Calculated properties

We ran transition-state theory on rev-vdW-DF2//r²SCAN+rVV10 on RuO4 adsorbed on a full inhibitor layer of benzotriazole (bound by benzotriazole + OH* → C6H4N3* + H2O; 2.1 per nm²) on amorphous SiO2 with 4.1 OH per nm² (1.45 nm² cell, gas at 10 Pa) (remark: not checked against measurements; one patch of a glass that a learned potential made; the slab has a lower form; with estimated vibrations) and found that its log10(θ) at adsorption-desorption equilibrium for the intact molecule, 250 °C, reactions ignored is -7.4.